Simulation summary

Mg2TiNi2 (space group I4/mmm); r2SCAN; crystal density: 4.58 g/cc; formation energy ΔEcp relative to the most competing phases: 22 meV/atom; crystal binding energy relative to isolated atoms: 3.75 eV per atom; total density of states (TDOS) at EF: 0.58 per eV per atom
hexagonal WB2P4 (space group P63mc, #186); r2SCAN; crystal density: 5.72 g/cc; formation energy ΔEcp relative to the most competing phases: 22 meV/atom; crystal binding energy relative to isolated atoms: 5.27 eV per atom
Li2BaCaH6 (space group I-42m); r2SCAN; crystal density: 2.87 g/cc; crystal binding energy relative to isolated atoms: 2.70 eV per atom
wurtzite ZnO (space group P63mc); r2SCAN; crystal density: 5.70 g/cc; formation energy ΔEcp relative to the most competing phases: -968 meV/atom; crystal binding energy relative to isolated atoms: 3.77 eV per atom; vs experiment: density = 5.606 g/cm³ (zincite), cohesive energy = 174 kcal/mol (four-coordinate structure)
tetragonal SrPtAl (space group P4/nmm, #129); r2SCAN+rVV10; crystal density: 7.42 g/cc; crystal binding energy relative to isolated atoms: 4.85 eV per atom; total density of states (TDOS) at EF: 0.59 per eV per atom
hexagonal TmAuSi (space group P-6m2, #187); r2SCAN; crystal density: 11.31 g/cc; formation energy ΔEcp relative to the most competing phases: -14 meV/atom; total density of states (TDOS) at EF: 0.17 per eV per atom
cubic ThAu2Pb (space group Fm-3m, #225); PBE; crystal density: 14.27 g/cc; formation energy ΔEcp relative to the most competing phases: 3 meV/atom; crystal binding energy relative to isolated atoms: 4.38 eV per atom; total density of states (TDOS) at EF: 0.38 per eV per atom
tetragonal MgCoGe (space group P4/nmm, #129); r2SCAN; crystal density: 5.69 g/cc; formation energy ΔEcp relative to the most competing phases: -1 meV/atom; crystal binding energy relative to isolated atoms: 3.65 eV per atom; total density of states (TDOS) at EF: 0.41 per eV per atom
TlBO3 (space group P6322); r2SCAN+rVV10; crystal density: 7.56 g/cc; formation energy ΔEcp relative to the most competing phases: 41 meV/atom; crystal binding energy relative to isolated atoms: 5.15 eV per atom
cubic PrRhSi (space group P213, #198); r2SCAN; crystal density: 7.08 g/cc; formation energy ΔEcp relative to the most competing phases: -13 meV/atom; total density of states (TDOS) at EF: 0.29 per eV per atom
rhombohedral Sr2SbI (space group R-3m, #166); r2SCAN+rVV10; crystal density: 4.46 g/cc; formation energy ΔEcp relative to the most competing phases: 9 meV/atom; crystal binding energy relative to isolated atoms: 3.59 eV per atom
hexagonal Au5Sn (space group P-62m, #189); r2SCAN; crystal density: 16.58 g/cc; formation energy ΔEcp relative to the most competing phases: 41 meV/atom; crystal binding energy relative to isolated atoms: 3.40 eV per atom; total density of states (TDOS) at EF: 0.33 per eV per atom; vs experiment: Au5Sn (ζ', R32): density = 16300 kg/m³
Tl2CdCl4 (space group Cmce); r2SCAN+rVV10; crystal density: 5.34 g/cc; formation energy ΔEcp relative to the most competing phases: 39 meV/atom; crystal binding energy relative to isolated atoms: 2.91 eV per atom
tetragonal Mo2AlB2 (space group P4/mbm, #127); r2SCAN; crystal density: 7.38 g/cc; formation energy ΔEcp relative to the most competing phases: -2 meV/atom; crystal binding energy relative to isolated atoms: 5.94 eV per atom; total density of states (TDOS) at EF: 0.45 per eV per atom
ThIr3Si2 (space group P6/mmm); r2SCAN+rVV10; crystal density: 14.51 g/cc; crystal binding energy relative to isolated atoms: 7.47 eV per atom; total density of states (TDOS) at EF: 0.31 per eV per atom
hexagonal LaHoAl4 (space group P6/mmm, #191); r2SCAN; crystal density: 5.09 g/cc; formation energy ΔEcp relative to the most competing phases: 34 meV/atom; total density of states (TDOS) at EF: 0.52 per eV per atom
3R-TaSe2 (space group R3m); rev-vdW-DF2; crystal density: 8.53 g/cc; total density of states (TDOS) at EF: 0.89 per eV per atom; vs experiment: density = 8.6 g/cm³ (3R)
PdTe3 (space group R-3m); r2SCAN+rVV10; crystal density: 7.84 g/cc; formation energy ΔEcp relative to the most competing phases: 58 meV/atom; crystal binding energy relative to isolated atoms: 3.17 eV per atom; total density of states (TDOS) at EF: 0.59 per eV per atom
orthorhombic ThPtAu2 (space group Pmmn, #59); r2SCAN; crystal density: 16.51 g/cc; crystal binding energy relative to isolated atoms: 5.46 eV per atom; total density of states (TDOS) at EF: 0.35 per eV per atom
half-Heusler YNiSb; r2SCAN; crystal density: 7.05 g/cc; formation energy ΔEcp relative to the most competing phases: -57 meV/atom; crystal binding energy relative to isolated atoms: 4.76 eV per atom
RaPdP (space group P213); PBEsol; crystal density: 8.33 g/cc; total density of states (TDOS) at EF: 0.34 per eV per atom
cubic Mn3GeC (space group Pm-3m, #221); r2SCAN; crystal density: 6.48 g/cc; crystal binding energy relative to isolated atoms: 4.33 eV per atom; total density of states (TDOS) at EF: 0.666 per eV per atom
cubic Rb2SiF6 (space group Fm-3m, #225); r2SCAN; crystal density: 3.50 g/cc; formation energy ΔEcp relative to the most competing phases: -85 meV/atom; crystal binding energy relative to isolated atoms: 4.67 eV per atom; vs experiment: density = 3.3383 g/cm³ (293 K)
orthorhombic BaCaNi2Si2 (space group Pmc21, #26); r2SCAN; crystal density: 4.42 g/cc; formation energy ΔEcp relative to the most competing phases: 38 meV/atom; crystal binding energy relative to isolated atoms: 4.32 eV per atom; total density of states (TDOS) at EF: 0.62 per eV per atom